{"compound": "NdGa2Al2", "space_group": "I4/mmm, No. 139", "method": "r²SCAN", "ε_2 at 3 eV excluding the intraband (Drude) term": 18, "ε_2 at 5 eV excluding the intraband (Drude) term": 7.8}
{"compound": "LaNiSi", "space_group": "P21/c", "method": "r²SCAN", "ε_2 at 3 eV excluding the intraband (Drude) term": 12, "ε_2 at 5 eV excluding the intraband (Drude) term": 8.7}
{"compound": "LaSc2", "space_group": "P-3m1, No. 164", "method": "r²SCAN", "ε_2 at 3 eV excluding the intraband (Drude) term": 8.2, "ε_2 at 5 eV excluding the intraband (Drude) term": 3.5}
{"compound": "Y2Ni3", "space_group": "Immm, No. 71", "method": "r²SCAN", "ε_2 at 3 eV excluding the intraband (Drude) term": 13, "ε_2 at 5 eV excluding the intraband (Drude) term": 5.9}
{"compound": "ScMg2Ga6", "space_group": "P6/mmm, No. 191", "method": "r²SCAN", "ε_2 at 0.5 eV excluding the intraband (Drude) term": 91, "ε_2 at 0.75 eV excluding the intraband (Drude) term": 60, "ε_2 at 1 eV excluding the intraband (Drude) term": 39, "ε_2 at 1.25 eV excluding the intraband (Drude) term": 53, "ε_2 at 1.5 eV excluding the intraband (Drude) term": 41, "ε_2 at 2 eV excluding the intraband (Drude) term": 33}
{"compound": "Ba3Pd2Sn7", "space_group": "Cmmm, No. 65", "method": "r²SCAN", "ε_2 at 0.5 eV excluding the intraband (Drude) term": 60, "ε_2 at 0.75 eV excluding the intraband (Drude) term": 37, "ε_2 at 1 eV excluding the intraband (Drude) term": 34, "ε_2 at 1.25 eV excluding the intraband (Drude) term": 26, "ε_2 at 1.5 eV excluding the intraband (Drude) term": 19, "ε_2 at 2 eV excluding the intraband (Drude) term": 15}
{"compound": "Hf2CrCo3", "space_group": "R-3m, No. 166", "method": "r²SCAN", "ε_2 at 3 eV excluding the intraband (Drude) term": 18, "ε_2 at 5 eV excluding the intraband (Drude) term": 8.2}
{"compound": "Pt2ZrIn", "space_group": "Fm-3m, No. 225", "method": "r²SCAN", "ε_2 at 3 eV excluding the intraband (Drude) term": 11, "ε_2 at 5 eV excluding the intraband (Drude) term": 13}
{"compound": "Zr2AgZn2", "space_group": "P4/mbm", "method": "r²SCAN", "ε_2 at 0.5 eV excluding the intraband (Drude) term": 40, "ε_2 at 0.75 eV excluding the intraband (Drude) term": 39, "ε_2 at 1 eV excluding the intraband (Drude) term": 31, "ε_2 at 1.25 eV excluding the intraband (Drude) term": 27, "ε_2 at 1.5 eV excluding the intraband (Drude) term": 28, "ε_2 at 2 eV excluding the intraband (Drude) term": 19}
{"compound": "Sc12Cu5In", "space_group": "Immm, No. 71", "method": "r²SCAN", "ε_2 at 3 eV excluding the intraband (Drude) term": 8.7, "ε_2 at 5 eV excluding the intraband (Drude) term": 6.3}
{"compound": "Pd5Pt4Ge4", "space_group": "I4/m, No. 87", "method": "r²SCAN", "ε_2 at 0.5 eV excluding the intraband (Drude) term": 58, "ε_2 at 0.75 eV excluding the intraband (Drude) term": 51, "ε_2 at 1 eV excluding the intraband (Drude) term": 46, "ε_2 at 1.25 eV excluding the intraband (Drude) term": 34, "ε_2 at 1.5 eV excluding the intraband (Drude) term": 26, "ε_2 at 2 eV excluding the intraband (Drude) term": 19}
{"compound": "Sr2ZnGa5", "space_group": "Cmcm, No. 63", "method": "r²SCAN", "ε_2 at 0.5 eV excluding the intraband (Drude) term": 42, "ε_2 at 0.75 eV excluding the intraband (Drude) term": 30, "ε_2 at 1 eV excluding the intraband (Drude) term": 22, "ε_2 at 1.25 eV excluding the intraband (Drude) term": 27, "ε_2 at 1.5 eV excluding the intraband (Drude) term": 28, "ε_2 at 2 eV excluding the intraband (Drude) term": 24}
{"compound": "YNi2As2", "space_group": "I4/mmm, No. 139", "method": "r²SCAN", "ε_2 at 0.5 eV excluding the intraband (Drude) term": 35, "ε_2 at 0.75 eV excluding the intraband (Drude) term": 46, "ε_2 at 1 eV excluding the intraband (Drude) term": 35, "ε_2 at 1.25 eV excluding the intraband (Drude) term": 26, "ε_2 at 1.5 eV excluding the intraband (Drude) term": 18, "ε_2 at 2 eV excluding the intraband (Drude) term": 15}
{"compound": "Ti2MoIr", "space_group": "P4/mmm, No. 123", "method": "r²SCAN", "ε_2 at 0.5 eV excluding the intraband (Drude) term": 68, "ε_2 at 0.75 eV excluding the intraband (Drude) term": 35, "ε_2 at 1 eV excluding the intraband (Drude) term": 27, "ε_2 at 1.25 eV excluding the intraband (Drude) term": 27, "ε_2 at 1.5 eV excluding the intraband (Drude) term": 30, "ε_2 at 2 eV excluding the intraband (Drude) term": 35}
{"compound": "TiRh4Zn2Ge", "space_group": "P4/mmm", "method": "r²SCAN", "ε_2 at 0.5 eV excluding the intraband (Drude) term": 15, "ε_2 at 0.75 eV excluding the intraband (Drude) term": 20, "ε_2 at 1 eV excluding the intraband (Drude) term": 19, "ε_2 at 1.25 eV excluding the intraband (Drude) term": 21, "ε_2 at 1.5 eV excluding the intraband (Drude) term": 21, "ε_2 at 2 eV excluding the intraband (Drude) term": 21}
{"compound": "Ti2Rh5Ga", "space_group": "Pbam", "method": "r²SCAN", "ε_2 at 3 eV excluding the intraband (Drude) term": 35, "ε_2 at 5 eV excluding the intraband (Drude) term": 8.7}